DFT results

Within DFT (r2SCAN), an O vacancy with 2 Al in place of 2 Hf beside it near the interface of monoclinic HfO2(001) on amorphous SiO2 (0.7 Å into the monoclinic HfO2 from interface 1) (remark: one site in one model; one charge is only metastable; the same calculation in HSE06 missed its lab check) is found to have an ε(0/-1) − E_VBM (monoclinic HfO2) of 4.91 eV.